Simulation summary

[vdW-DF3-opt2] Ba4LaO5 (I4, #79), F(O) (next to 5 Ba and 1 La), 1 in 15: near-Fermi-level density of states (DOS, window half-width ≈ 0.4 eV) = 0.247 states/eV per atom
[r2SCAN+D3(BJ)-ATM+SOC] IrPt3Ge4 (Pm, #6), neutral V(Ir), 32-atom cell, from the pure elements (remark: doubtful: it includes the strain energy of another functional's geometry): formation energy E_f = 1.04 eV
[BEEF-vdW] ZrTaCo4 (F-43m, #216) (remark: doubtful: the average over energy may be far from the value at the Fermi level itself, and can even change the other way): near-Fermi-level density of states (DOS, window half-width ≈ 0.4 eV) = 1.419 states/eV per atom
[r2SCAN meta-GGA] Rb2ScAgF6 (I4/mmm, #139), O(F), 1 in 18: substitutional energy = 3.39 eV
[CHGNet 0.3.0+D3(BJ) (machine-learned potential)] SiP (silicon phosphide) (R3m, #160), free-standing 2D crystal, 2 layers: cleavage energy = 0.31 J/m2
[AM05] MgPd2Al2 (P-1, #2): near-Fermi-level density of states (DOS, window half-width ≈ 0.4 eV) = 0.361 states/eV per atom
[HSE06 hybrid DFT] Nb6FeAs2 (P-62m, #189), (10-10) face, 6.1 Å film: vacuum work function = 4.27 eV
[HSE06 hybrid DFT] InCu5Ga2 (I4/mmm, #139) (remark: doubtful: it includes the strain energy of another functional's geometry): In3Ga–Cu3Ga mixing energy (Pm-3m endmembers as reference) = 63.28 meV atom⁻¹